Computed values

HfTiSSe3 [P3m1] by DFT (r2SCAN) -> theoretical band gap 0.00 eV
In4Ga4SSe7 [P3m1], +1.5% biaxial strain in the (0001) plane by PBEsol+D3 -> theoretical band gap 0.23 eV